Computed values

With r²SCAN+rVV10, we obtain for polar orthorhombic (Pca21) ZrO2 with Zn on 3.12% of the cation sites and compensating vacancies on 1.56% of the O sites ((111)-oriented film at 0% biaxial strain, single Zr31ZnO63 special quasirandom structure) (remark: not checked against measurements) a mean static permittivity (at fixed strain) of 25.2, a static permittivity normal to the film (at fixed strain) of 25.4, a mean optical permittivity of 5.01, a static permittivity along the long axis a (at fixed strain) of 21.2, a static permittivity along b (at fixed strain) of 26.5 and a static permittivity along the polar axis c (at fixed strain) of 27.8.
With DFT (PBEsol), we obtain for TiO2 in the rutile structure with Dy on 1 of the Ti sites and H on 1 of the interstitial sites in 8 formula units (most stable configuration found, fully relaxed cell, P1 symmetry, parent rutile axes a ≤ b, monodomain response at 0 K and fixed strain) (remark: the same calculation in r2SCAN+rVV10 missed its lab check; the cell is polar, so this may be a frozen ferroelectric's response; undoped rutile TiO2 comes out much too soft) a mean static permittivity of 68.3, a static permittivity along a of 60.6, a static permittivity along b of 68.1 and a static permittivity along c of 76.1.
With DFT (r2SCAN), we obtain for orthorhombic Pca2_1 Hf0.5Zr0.5O2:Al (6.25% of cation sites) with compensating vacancies on 1.56% and additional uncompensated vacancies on 3.12% of the O sites (zero stress, one Hf15Zr15Al2O61 special quasirandom structure (SQS)) (remark: not checked against measurements) a mean static permittivity (at fixed strain) of 25.8, a mean optical permittivity of 5.14, a static permittivity along the long axis a (at fixed strain) of 21.7, a static permittivity along b (at fixed strain) of 27.3 and a static permittivity along the polar axis c (at fixed strain) of 28.3.
With r²SCAN+rVV10, we obtain for monoclinic Hf0.5Zr0.5O2, space group P21/c, with Ti substituted on 6.25% of the cation sublattice (εxx = εyy = -3% referred to the polar phase's (001) plane, this phase's own lowest-energy orientation, one SQS realization, Hf15Zr15Ti2O64) (remark: not checked against measurements) a mean static permittivity (at fixed strain) of 18.5, a static permittivity normal to the film (at fixed strain, with its long axis along the film's normal and its twofold axis in the film's plane) of 15.7, a mean optical permittivity of 4.90, a lowest principal static permittivity (at fixed strain) of 15.3, a middle principal static permittivity (at fixed strain) of 19.6 and a highest principal static permittivity (at fixed strain) of 20.7.
With DFT-LDA, we obtain for NaCl-type MgO with 4 Be substituted for Mg per 16 formula units (one quasi-random cell, (001) film at +1% biaxial strain, space group P1, pseudocubic axes a ≤ b, single domain at 0 K and fixed strain) (remark: the same calculation in r2SCAN+rVV10 missed its lab check; r2SCAN+rVV10 misses the rise in permittivity seen in real (Be,Mg)O films) a mean static permittivity of 9.92, a static permittivity normal to the film of 9.37, a static permittivity along a of 9.99, a static permittivity along b of 10.4 and a static permittivity along c of 9.41.
With DFT-LDA, we obtain for tetragonal P42/nmc ZrO2 co-doped with Nb on 6.25% of cation sites and N on 3.12% of anion sites (zero stress, one Zr30Nb2O62N2 special quasirandom structure (SQS)) (remark: the same calculation in r2SCAN+rVV10 missed its lab check) a mean static permittivity (at fixed strain) of 41.3, a lowest principal static permittivity (at fixed strain) of 21.0, a middle principal static permittivity (at fixed strain) of 49.9 and a highest principal static permittivity (at fixed strain) of 52.8.
Calculations on monoclinic (P21/c) HfO2 with Er on 12.5% of the cation sites and compensating vacancies on 3.12% of the O sites (stress-free, one quasi-random Hf28Er4O62 cell) with r²SCAN+rVV10 yield a mean static permittivity (at fixed strain) of 17.0, a lowest principal static permittivity (at fixed strain) of 14.7, a middle principal static permittivity (at fixed strain) of 17.4 and a highest principal static permittivity (at fixed strain) of 18.9.
Calculations on polar orthorhombic (Pca21) Hf0.5Zr0.5O2 with La on 6.25% of the cation sites and compensating vacancies on 1.56% of the O sites ((111)-oriented film at -1% biaxial strain, single Hf15Zr15La2O63 special quasirandom structure) with r²SCAN+rVV10 (remark: not checked against measurements) yield a mean static permittivity (at fixed strain) of 23.2, a static permittivity normal to the film (at fixed strain) of 24.2, a mean optical permittivity of 4.86, a static permittivity along the long axis a (at fixed strain) of 20.8, a static permittivity along b (at fixed strain) of 24.0 and a static permittivity along the polar axis c (at fixed strain) of 24.9.